Computed values

Formula, Symmetry, System, observed, Method, Result
monoclinic Y2Fe2Ga2C, "C2/m, monoclinic", -, -, PBEsol, bulk modulus 113 GPa
CuMg2V2O8, P21/c, "(001) surface, on: anion", -, r²SCAN+U, ΔE_H* (anion site) -1.74 eV
Hf2Mo2C3, C2/m, -, -, r2SCAN, density 10.91 g cm⁻³; decomposition energy (negative if stable) 43 meV/atom; cohesive energy E_c 7.32 eV atom⁻¹; N(E_F) 0.39 per eV per atom
rhombohedral AgRhS2, "R3m, rhombohedral", -, -, r²SCAN+D4, atomic volume 17.9 Å³ per atom
monoclinic La2Pd2Ge(31-1) surface, "C2/c, monoclinic", -, -, r2SCAN, surface energy 0.97 J m⁻²
tetragonal LaFe9Ga4C, "I4/mcm, tetragonal", -, -, r2SCAN, atomic volume 13.8 Å³ per atom
tetragonal Cu2AuAsTe4(100) surface, "I-42m, tetragonal", -, -, r²SCAN+rVV10, surface energy 0.42 J m⁻²
monoclinic Ca3Pt4Al7, "C2/m, monoclinic", -, -, r2SCAN, density 7.00 g cm⁻³; decomposition energy (negative if stable) 48 meV/atom; cohesive energy E_c 4.79 eV atom⁻¹; N(E_F) 0.36 per eV per atom
orthorhombic Hf3CuGa3(113) surface, "Cmcm, orthorhombic", -, -, r2SCAN, surface energy 1.73 J m⁻²
Cd(SeH)Br, P63mc, -, -, HSE06, computed band gap 2.83 eV
orthorhombic ZrRhP, "Pnma, orthorhombic", -, -, r²SCAN+rVV10, bulk modulus 215 GPa
orthorhombic Ca2Au3Ga5, "Ibam, orthorhombic", -, -, r2SCAN, heat of formation -0.58 eV atom⁻¹
hexagonal Ir3Si2, "P-6m2, hexagonal", -, -, r2SCAN, net spin moment 0.00 μB per atom
rock-salt TiN, Fm-3m, (100) surface, -, r2SCAN, r2SCAN molecular adsorption energy of H2O -0.56 eV
orthorhombic-I ZrO2, Pbca, -, bulk modulus = 290 GPa (OI), r2SCAN, bulk modulus 225 GPa
monoclinic Mg2Ge2As3P(101) surface, "C2, monoclinic", -, -, r²SCAN+rVV10, surface energy 0.84 J m⁻²